A Si atom (in H4NSi3; bonded to 2 H and N, and to Ru of the surface) of reacted trisilylamine (split into H4NSi3 (on O and Ru) and 5 × H (on Ru)) on (0001) face of ruthenium with 25% of its hcp hollows filled by oxygen in a 2×2 superstructure (at a coverage of 0.99/nm²) was studied in RPBE ΔSCF on r2SCAN+rVV10 geometries (remark: its lab check passed, but had no case like this; other products may be lower), where its Si 2p3/2 binding energy (referenced to the Fermi level, calibrated to one measured line) equals 99.68 eV.
H–Si(110) (one Si–H bond per top-layer atom) was studied in r2SCAN ΔSCF on r2SCAN+rVV10 geometries, where its Si 2p3/2 core ionization energy at an interior site around 4 Å deep (from the vacuum level, calibrated to one experimental peak) equals 103.88 eV.
Within PBEsol ΔSCF on r2SCAN+rVV10 geometries, a surface Si atom (bonded to 4 Ni and Si, and to Cl and Mo of the adsorbate; 0.1 Å above the adsorbate-free surface's top heavy atom) beside intact adsorbed MoO2Cl2 on clean NiSi(010) (Pnma setting, b the shortest axis) (at a coverage of 0.89/nm²) (remark: its lab check passed, but had no case like this; the thin slab distorts; the surface is metastable, as it has a lower form) is found to have a Si 2p3/2 binding energy (referenced to the Fermi level, calibrated to one measured line) of 100.16 eV and a Si 2p3/2 relative binding energy (substrate line set to zero) of 0.39 eV.
Within HSE06 ΔSCF on r2SCAN+rVV10 geometries, a Si atom (in Cl4Si2; bonded to Cl and Si, and to 2 O of the surface) of the adsorbed product of the step O-H* + O-Si(SiCl3)Cl2* → (O)2Si(SiCl3)Cl* + HCl (earlier: Si2Cl6 binds at O-H and loses Cl as HCl; SiCl3 = trichlorosilyl) on amorphous SiO2 with 4.1 OH per nm² (coverage 0.69 per nm²) (remark: its lab check passed, but had no case like this; one small patch, and a learned potential made the glass; the surface is metastable, as it has a lower form; the product may have lower forms) is found to have a Si 2p3/2 BE (vs. E_vac of the adsorbate-free surface, one-point calibration to experiment) of 108.66 eV and a Si 2p3/2 relative binding energy (substrate line set to zero) of -0.26 eV.
A surface Si atom (bonded to Si and 2 Ge; 0.9 Å below the surface's top heavy atom; one of 2 alike) of bare Si0.5Ge0.5(100), with buckled dimers (p(2×2)) was studied in HSE06 ΔSCF on r2SCAN+rVV10 geometries (remark: one random arrangement of the alloy; less sure, as electrons probably drifted into a level that the hole pulls down), where its Si 2p3/2 binding energy (referenced to the vacuum level, calibrated to one measured line) equals 104.47 eV and its Si 2p3/2 relative binding energy (substrate line set to zero) equals 0.24 eV.
A Si atom (bonded to 2 H) of gaseous silylene (SiH2) (one molecule in free space) was studied in HSE06 ΔSCF on r2SCAN+rVV10 geometries, where its Si 2p3/2 binding energy (referenced to the vacuum level, calibrated to one measured line) equals 108.31 eV and its Si 2p3/2 CLS relative to Si coordinated to 4 H in an isolated SiH4 molecule equals 1.21 eV.
Within HSE06 ΔSCF on r2SCAN+rVV10 geometries, a surface Si atom (bonded to 4 N; 3.6 Å below the adsorbate-free surface's top heavy atom) beside reacted MeSO3H (split into CH3O3S (on Si) and H (on N)) on NH2/NH-terminated a-Si3N4 (4.3 NH2 nm⁻², 4.3 NH nm⁻²) (at a coverage of 0.86/nm²) (remark: its lab check passed, but had no case like this; one small patch, and a learned potential made the glass; the surface is metastable, as it has a lower form; other products may be lower) is found to have a Si 2p3/2 BE (vs. E_vac of the adsorbate-free surface, one-point calibration to experiment) of 105.45 eV and a Si 2p3/2 relative binding energy (substrate line set to zero) of 0.19 eV.
Within PBEsol ΔSCF on r2SCAN+rVV10 geometries, a surface Si atom (bonded to 3 Co and 3 Si, and to C of the adsorbate; level with the adsorbate-free surface's top heavy atom; one of 2 alike) beside reacted AlMe3 (split into CH3Al (on Co and Si) and 2 × CH3 (on Si)) on clean CoSi2(111) with the surface stacking sequence Si/Co/Si (at a coverage of 0.91/nm²) (remark: its lab check passed, but had no case like this; other products may be lower) is found to have a Si 2p3/2 binding energy (referenced to the Fermi level, calibrated to one measured line) of 99.31 eV and a Si 2p3/2 relative binding energy (substrate line set to zero) of -0.27 eV.
Within r2SCAN ΔSCF on r2SCAN+rVV10 geometries, a surface Si atom (bonded to Si and 4 Ti, and to Ti of the adsorbate; 0.2 Å below the adsorbate-free surface's top heavy atom; one of 2 alike) beside reacted TiCl4 (split into Cl3Ti (on Si and Ti) and Cl (on Ti)) on pristine C54 TiSi2(001) (at a coverage of 0.64/nm²) (remark: its lab check passed, but had no case like this; the thin slab distorts; the surface is metastable, as it has a lower form; other products may be lower) is found to have a Si 2p3/2 binding energy (referenced to the Fermi level, calibrated to one measured line) of 98.89 eV, a Si 2p3/2 relative binding energy (substrate line set to zero) of -0.08 eV, an initial-state contribution to the Si 2p3/2 core-level shift relative to the substrate peak of -0.10 eV and a Si 2p3/2 final-state shift vs. the substrate line of 0.02 eV.
A Si atom (bonded to 4 Cl) of intact adsorbed SiCl4 on bare alpha-Al2O3 (0001) (at a coverage of 0.73/nm²) was studied in HSE06 ΔSCF on r2SCAN+rVV10 geometries (remark: its lab check passed, but had no case like this; at best metastable, as a reacted form is lower), where its Si 2p3/2 BE (vs. E_vac of the adsorbate-free surface, one-point calibration to experiment) equals 110.00 eV.
A Si atom (in H4NSi3; bonded to H and N, and to 2 Ir of the surface) of reacted trisilylamine (split into H4NSi3 (on Ir and O) and 5 × H (on Ir)) on Ir(111), with a quarter layer of O in fcc hollows (2×2) (coverage 0.98 per nm²) was studied in RPBE ΔSCF on r2SCAN+rVV10 geometries (remark: its lab check passed, but had no case like this; other products may be lower), where its Si 2p3/2 binding energy (referenced to the Fermi level, calibrated to one measured line) equals 100.53 eV.
A Si atom (in C6H18N3Si; bonded to 3 N, and to Ru of the surface) of reacted SiH(NMe2)3 (split into C6H18N3Si (on Ru) and H (on Ru)) on clean RuAl(110) surface (at a coverage of 1.00/nm²) was studied in r2SCAN ΔSCF on r2SCAN+rVV10 geometries (remark: its lab check passed, but had no case like this; other products may be lower), where its Si 2p3/2 binding energy (referenced to the Fermi level, calibrated to one measured line) equals 100.46 eV.
Within r2SCAN ΔSCF on r2SCAN+rVV10 geometries, a Si atom (bonded to H and 3 C) of intact adsorbed SiHMe3 on clean NiAl(110) surface (at a coverage of 1.08/nm²) (remark: its lab check passed, but had no case like this) is found to have a Si 2p3/2 binding energy (referenced to the Fermi level, calibrated to one measured line) of 100.18 eV.
Within RPBE ΔSCF on r2SCAN+rVV10 geometries, a Si atom (in H6NSi3; bonded to 2 H and N, and to Mo of the surface) of reacted trisilylamine (split into H6NSi3 (on Mo and O) and 3 × H (on Mo)) on Mo(110)-(2×1)-O (θ = 1/2, 3-fold hollow sites) (at a coverage of 0.89/nm²) (remark: its lab check passed, but had no case like this; other products may be lower) is found to have a Si 2p3/2 binding energy (referenced to the Fermi level, calibrated to one measured line) of 99.95 eV.
Within r2SCAN ΔSCF on r2SCAN+rVV10 geometries, a Si atom (in C3H9Si; bonded to 3 C, and to P of the surface) of the adsorbed product of the step SiMe3(NMe2) → SiMe3* + NMe2* on clean InP(110) surface (at a coverage of 0.68/nm²) (remark: its lab check passed, but had no case like this; the product may have lower forms) is found to have a Si 2p3/2 BE (vs. E_vac of the adsorbate-free surface, one-point calibration to experiment) of 105.15 eV.